Simulation summary

| Compound | Symmetry | System | Method | Remark | Result | expt. |
|---|---|---|---|---|---|---|
| L10 PdZn | - | uniaxial ε_[100] = +2%, ε_⊥ = 0 | MACE-MPA-0 (machine-learned potential) | without LO-TO splitting | highest zone-center phonon 165 cm-1 | - |
| SnSb2S2Te2 | - | sheet, +1% biaxial strain in its plane | revPBE | doubtful | electron affinity 4.21 eV | - |
| La2IrAuSi2 | Imm2 | -3% uniaxial strain along [100] | PET-OMAD-S (machine-learned potential) | - | volume 21.8 Å³/atom | - |
| AlGa2N6Sc3 | Cm, monoclinic | -0.8% biaxial strain parallel to (100) | AM05 | - | electron effective mass 0.33 m_e | - |
| Cs2S3 | Cmc21, orthorhombic | -1% biaxial strain parallel to (010) | DFT (PBEsol) | - | energy relative to the unstrained cell 0.565 meV/atom; mean in-plane stress, positive in tension -0.175 GPa | - |
| PbSe | - | atomically thin sheet, in-plane uniaxial ε = +1%, ⊥ shortest lattice translation | PET-OMat-S (machine-learned potential) | - | energy relative to the unstrained cell 0.450 meV/atom; uniaxial stress, positive in tension 0.304 N/m | - |
| CHf2N4Zr3 | R-3m, rhombohedral | +0.5% biaxial strain parallel to (0001) | DFT (PBEsol) | - | density of states within about 0.2 eV of the Fermi level 0.316 states/eV per atom; energy relative to the unstrained cell 0.771 meV/atom; mean in-plane stress, positive in tension 2.386 GPa | - |
| In3NAsSb | P3m1 | +0.8% biaxial strain in the (0001) plane | DFT (r2SCAN) | - | volume 26.1 Å³/atom | - |
| O4TiZr | I41/amd, tetragonal | (100) biaxial strain, ε_∥ = +1.5%, ε_⊥ = 0 | DFT (LDA) | - | hole mass (harmonic mean over directions) 2.977 m_e | - |
| Mg2Cd2SeTe3 | Cm | -0.8% uniaxial strain along [001] | DFT (r2SCAN) | - | calculated smallest direct gap 1.785 eV | - |
| Cl2Mn | C2/m, monoclinic | uniaxially strained by +2% along [100] | hybrid DFT (HSE06) | - | largest spin moment on one atom 4.554 μB | - |
| O7Y2Zr2 pyrochlore | - | -0.8% biaxial strain parallel to (001) | DFT (r2SCAN) | - | energy relative to the unstrained cell 1.854 meV/atom; mean in-plane stress, positive in tension -2.883 GPa | - |
| Ga2In2Ni2O9 | Pbam, orthorhombic | - | PBE+U | - | volume 13.9 Å³/atom | - |
| MoW | Imma, orthorhombic | initially C2/m | PET-MAD-S 1.6 (machine-learned potential) | - | volume 15.9 Å³/atom | - |
| CdCoO2 | R-3m, rhombohedral | -2.4% biaxial strain parallel to (11-20) | DFT (PBEsol) | - | calculated band gap 0.00 eV | - |
| Ge2Hg3MgSe8 | C2, monoclinic | - | PET-OMat-S (machine-learned potential) | - | volume 28.0 Å³/atom | - |
| Ge3N8Si2Sn | Pm, monoclinic | +1% biaxial strain parallel to (001) | MACE-MPA-0 (machine-learned potential) | - | energy relative to the unstrained cell 2.132 meV/atom; mean in-plane stress, positive in tension 2.684 GPa | - |
| O2V | P21/c, monoclinic | - | DFT (PBEsol) | - | formation energy -2.38 eV/atom | formation enthalpy -172 kcal/mol (298 K) |
| Co2IrNi | P3m1, trigonal | - | DFT (PBE) | - | magnetic moment 1.07 μB/atom | - |
| Ge5Si3 | P3m1 | -3.6% uniaxial strain along [0001], other dimensions held | DFT (PBEsol) | without LO-TO splitting | highest zone-center phonon 486 cm-1 | - |
| elpasolite Cl6Cs2LaLi | Fm-3m, cubic | - | DFT (PBE) | without LO-TO splitting | highest zone-center phonon 260 cm-1 | - |
| GeO4Si | Cmmm, orthorhombic | - | GW (G0W0@PBE) | - | calculated band gap 5.05 eV | - |
| Al3AsP2 | P3m1, trigonal | uniaxially strained by -1.5% along [1-100] | PBE0@PBE | - | calculated smallest direct gap 3.225 eV | - |
| N5Sc3Y2 | R-3m, rhombohedral | - | PET-OMat-S (machine-learned potential) | - | lowest optical phonon at the zone centre (negative if imaginary) 96.04 cm⁻¹ | - |